## InGa$_{2}$Al$_{2}$As$_{5}$ (I$\bar{4}$m2), uniaxial [110] strain of +3%
GFN1-xTB (tight binding) results
elastic strain energy: 3.395 meV/atom
longitudinal stress in uniaxial tension (+) or compression (−): 1.618 GPa

## perovskite potassium tantalum oxide, uniaxial [110] strain of +1.5%
GGA-PBEsol results
elastic strain energy: 2.395 meV/atom
longitudinal stress in uniaxial tension (+) or compression (−): 4.227 GPa

## HgTe (F-43m), -1.5% uniaxial strain along [110]
GGA-PBEsol results
elastic strain energy: 0.871 meV/atom
longitudinal stress in uniaxial tension (+) or compression (−): -0.563 GPa

## 3R graphite (carbon), ε$_{biax}$ = -0.8% in the (0001) plane
GFN1-xTB (tight binding) results
elastic strain energy: 5.260 meV/atom
direction-averaged in-plane stress σ$_{ip}$ (positive for tension): -12.54 GPa

## Ga2AlNP2 (I-4m2), +3% uniaxial strain along [001]
r²SCAN results
elastic strain energy: 5.575 meV/atom
longitudinal stress in uniaxial tension (+) or compression (−): 3.555 GPa

## Zr3Ti3Ge2As (P-62m), +2% biaxial strain in the (0001) plane, other dimensions held
PET-MAD-S 1.6 (machine-learned potential) results
elastic strain energy: 11.93 meV/atom
direction-averaged in-plane stress σ$_{ip}$ (positive for tension): 5.111 GPa

## SrMgZn2F8 (Cmmm), +2.4% biaxial strain in the (001) plane, other dimensions held
PET-MAD-S 1.6 (machine-learned potential) results
elastic strain energy: 8.450 meV/atom
direction-averaged in-plane stress σ$_{ip}$ (positive for tension): 4.058 GPa

## ZnSe (zinc monoselenide), ε$_{biax}$ = -1% in the (110) plane
TM results
elastic strain energy: 2.572 meV/atom
direction-averaged in-plane stress σ$_{ip}$ (positive for tension): -1.443 GPa

## MnP-type nickel monogermanide, (010) biaxial strain, ε$_{∥}$ = +1.6%, ε$_{⊥}$ = 0
MACE-MPA-0 (machine-learned potential) results
elastic strain energy: 5.852 meV/atom
direction-averaged in-plane stress σ$_{ip}$ (positive for tension): 4.119 GPa

## Cd2HgZnS4 (R3m), +2% uniaxial strain along [1-100]
vdW-DF-C09 results
elastic strain energy: 1.241 meV/atom
longitudinal stress in uniaxial tension (+) or compression (−): 0.927 GPa

## Be$_{2}$Sn$_{2}$P$_{3}$As (C2), (001) biaxial strain, ε$_{∥}$ = +2.4%, ε$_{⊥}$ = 0
SevenNet-0+D3(BJ) (machine-learned potential) results
elastic strain energy: 11.97 meV/atom
direction-averaged in-plane stress σ$_{ip}$ (positive for tension): 3.812 GPa

## Ga$_{2}$AlPAs$_{2}$ (I$\bar{4}$m2), ε$_{biax}$ = -0.8% in the (001) plane
r²SCAN results
elastic strain energy: 1.248 meV/atom
direction-averaged in-plane stress σ$_{ip}$ (positive for tension): -1.077 GPa